With PBE0-D3(BJ)//ωB97X-D3(BJ), we obtain for gaseous ZrCp(OH) (name: (cyclopentadienyl)(hydroxo)zirconium) (remark: not checked against measurements; a ground state's spin is unsure) an adiabatic electron affinity (EA_a) of 0.36 eV and a vertical detachment energy of the anion of 0.44 eV. Calculations on gaseous MoMe3 (name: trimethylmolybdenum) with B2GP-PLYP-D3(BJ)//ωB97X-D3(BJ) (remark: not checked against measurements; a ground state's spin is unsure) yield an adiabatic electron affinity (EA_a) of 0.27 eV and a vertical detachment energy of the anion of 1.21 eV. Calculations on gaseous AlH(NMe2)2 (name: bis(dimethylamido)hydridoaluminium) with PBE0-D3(BJ)//ωB97X-D3(BJ) (remark: not checked against measurements; the ion is at best metastable) yield an adiabatic electron affinity (EA_a) of -0.06 eV and a vertical detachment energy of the anion of 0.85 eV. With PBE0-D3(BJ)//ωB97X-D3(BJ), we obtain for gaseous CF (name: carbon monofluoride) (remark: this method's mean absolute error is over its lab check's limit) an adiabatic electron affinity (EA_a) of 0.58 eV. With ωB97M-V//ωB97X-D3(BJ), we obtain for gaseous ZrF3(NMe3) (name: trifluoro(trimethylamine)zirconium) (remark: not checked against measurements) an adiabatic electron affinity (EA_a) of 0.32 eV. Calculations on gaseous W(C6H6)(CO) (name: (benzene)(carbonyl)tungsten) with ωB97M-V//ωB97X-D3(BJ) (remark: not checked against measurements; a ground state's spin is unsure) yield an adiabatic electron affinity (EA_a) of 0.84 eV. Calculations on gaseous VO(OH)2 (name: dihydroxooxovanadium) with CCSD(T)//ωB97X-D3(BJ) (remark: not checked against measurements) yield an adiabatic electron affinity (EA_a) of 1.14 eV and a vertical detachment energy of the anion of 1.67 eV. Calculations on gaseous GaMe(NH2)2 (name: diamido(methyl)gallium) with PBE0-D3(BJ)//ωB97X-D3(BJ) (remark: not checked against measurements; the ion is at best metastable) yield an adiabatic electron affinity (EA_a) of -0.27 eV and a vertical detachment energy of the anion of 0.36 eV. Calculations on gaseous TaBr (name: tantalum monobromide) with r²SCAN-D4//ωB97X-D3(BJ) (remark: not checked against measurements; a ground state's spin is unsure) yield an adiabatic electron affinity (EA_a) of 1.39 eV. With ωB97M-V//ωB97X-D3(BJ), we obtain for gaseous BF2(py) (name: difluoro(pyridine)boron) (remark: not checked against measurements) an adiabatic electron affinity (EA_a) of 0.45 eV. With B2GP-PLYP-D3(BJ)//ωB97X-D3(BJ), we obtain for gaseous GaMe(AsH3) (name: (arsine)(methyl)gallium) (remark: not checked against measurements; more diffuse functions might bind the anion more; the ion is at best metastable) an adiabatic electron affinity (EA_a) of -0.02 eV and a vertical detachment energy of the anion of 0.14 eV. Calculations on gaseous GaH(NH2)2 (name: diamidohydridogallium) with ωB97M-V//ωB97X-D3(BJ) (remark: not checked against measurements; the ion is at best metastable) yield an adiabatic electron affinity (EA_a) of -0.36 eV and a vertical detachment energy of the anion of 0.51 eV. Calculations on gaseous NbMe (name: methylniobium) with r²SCAN-D4//ωB97X-D3(BJ) (remark: not checked against measurements; a ground state's spin is unsure) yield an adiabatic electron affinity (EA_a) of 0.49 eV and a vertical detachment energy of the anion of 0.49 eV. With ωB97M-V//ωB97X-D3(BJ), we obtain for gaseous C4H6F (SMILES F[C]1CCC1) (remark: not checked against measurements) an adiabatic electron affinity (EA_a) of 0.37 eV. With B2GP-PLYP-D3(BJ)//ωB97X-D3(BJ), we obtain for gaseous ZnEt2(PMe3) (name: diethyl(trimethylphosphine)zinc) (remark: not checked against measurements; the ion is at best metastable; a dipole-bound anion wouldn't show in this basis) an adiabatic electron affinity (anion is a weakly bound complex of fragments) of -0.64 eV. With ωB97M-V//ωB97X-D3(BJ), we obtain for gaseous Mg(O2CH)2 (name: bis(formato)magnesium) (remark: not checked against measurements; the ion is at best metastable) an adiabatic electron affinity (EA_a) of -0.07 eV and a vertical detachment energy of the anion of 0.82 eV. Calculations on gaseous BCl3(NHMe2) (name: trichloro(dimethylamine)boron) with B2GP-PLYP-D3(BJ)//ωB97X-D3(BJ) (remark: not checked against measurements; the ion is at best metastable; a dipole-bound anion wouldn't show in this basis) yield an adiabatic electron affinity (anion is a weakly bound complex of fragments) of -0.56 eV. Calculations on gaseous Ni(OH)(acac) (name: (acetylacetonato)(hydroxo)nickel) with B2GP-PLYP-D3(BJ)//ωB97X-D3(BJ) (remark: not checked against measurements; spin-contaminated) yield an adiabatic electron affinity (EA_a) of 1.00 eV and a vertical detachment energy of the anion of 1.34 eV. Calculations on gaseous CF3CF(O)CF3 with ωB97M-V//ωB97X-D3(BJ) (remark: not checked against measurements) yield an adiabatic electron affinity (EA_a) of 4.26 eV. Calculations on gaseous CH3C(CH2)2 with ωB97M-V//ωB97X-D3(BJ) (remark: not checked against measurements) yield an adiabatic electron affinity (EA_a) of 0.50 eV. With PBE0-D3(BJ)//ωB97X-D3(BJ), we obtain for gaseous IrMeCl (name: chloro(methyl)iridium) (remark: not checked against measurements; includes a large, rough spin-orbit shift; a ground state's spin is unsure) an adiabatic EA with rearrangement of the anion of 2.29 eV. With ωB97M-V//ωB97X-D3(BJ), we obtain for gaseous HfCp2 (name: bis(cyclopentadienyl)hafnium) (remark: not checked against measurements; a ground state's spin is unsure; more diffuse functions might bind the anion more) an adiabatic electron affinity (EA_a) of 0.09 eV. With B2GP-PLYP-D3(BJ)//ωB97X-D3(BJ), we obtain for gaseous CHF2O (name: difluoromethoxy radical) an adiabatic electron affinity (EA_a) of 3.75 eV. With ωB97M-V//ωB97X-D3(BJ), we obtain for gaseous Ru(EtCp)Me (name: (ethylcyclopentadienyl)(methyl)ruthenium) (remark: not checked against measurements; a ground state's spin is unsure) an adiabatic electron affinity (EA_a) of 0.38 eV and a vertical detachment energy of the anion of 0.63 eV. Calculations on gaseous HfCp2(OH) (name: bis(cyclopentadienyl)(hydroxo)hafnium) with ωB97M-V//ωB97X-D3(BJ) (remark: not checked against measurements; more diffuse functions might bind the anion more; the ion is at best metastable) yield an adiabatic electron affinity (EA_a) of -0.05 eV and a vertical detachment energy of the anion of 0.07 eV. With ωB97M-V//ωB97X-D3(BJ), we obtain for gaseous C5H5 (SMILES [C]1=CC=CC1) (remark: not checked against measurements) an adiabatic electron affinity (EA_a) of 1.26 eV. With ωB97M-V//ωB97X-D3(BJ), we obtain for gaseous GaHEt2 (name: diethylhydridogallium) (remark: not checked against measurements; the ion is at best metastable) an adiabatic electron affinity (EA_a) of -0.01 eV and a vertical detachment energy of the anion of 0.71 eV. With PBE0-D3(BJ)//ωB97X-D3(BJ), we obtain for gaseous NH2OH (name: hydroxylamine) (remark: not checked against measurements; the ion is at best metastable) an adiabatic electron affinity (anion is a weakly bound complex of fragments) of -0.15 eV and a vertical detachment energy of the anion (weakly bound fragments) of 2.51 eV. With r²SCAN-D4//ωB97X-D3(BJ), we obtain for gaseous Ru(MeCp)H (name: hydrido(methylcyclopentadienyl)ruthenium) (remark: not checked against measurements; a ground state's spin is unsure) an adiabatic electron affinity (EA_a) of 0.57 eV and a vertical detachment energy of the anion of 0.80 eV. With r²SCAN-D4//ωB97X-D3(BJ), we obtain for gaseous SnMe3Ph (name: trimethyl(phenyl)tin) (remark: not checked against measurements; the ion is at best metastable) an adiabatic electron affinity (EA_a) of -0.38 eV and a vertical detachment energy of the anion of 0.78 eV. Calculations on gaseous benzotriazole with r²SCAN-D4//ωB97X-D3(BJ) (remark: this method's mean absolute error is over its lab check's limit; more diffuse functions might bind the anion more; the ion is at best metastable; a dipole-bound anion wouldn't show in this basis) yield an adiabatic electron affinity (EA_a) of 0.10 eV. Calculations on gaseous GaMe2(nPr) (name: dimethyl(propyl)gallium) with ωB97M-V//ωB97X-D3(BJ) (remark: not checked against measurements; the ion is at best metastable) yield an adiabatic electron affinity (EA_a) of -0.14 eV and a vertical detachment energy of the anion of 0.64 eV.